Computed values

Fe$_{2}$Pd$_{3}$Pt$_{4}$(100) surface (C2/m), t$_{film}$ = 8.2 Å / PBEsol+DMFT / maximum dynamically screened moment of a d shell in the paramagnetic state 3.046 μB / largest instantaneous d-shell moment m$_{inst}$ 3.148 μB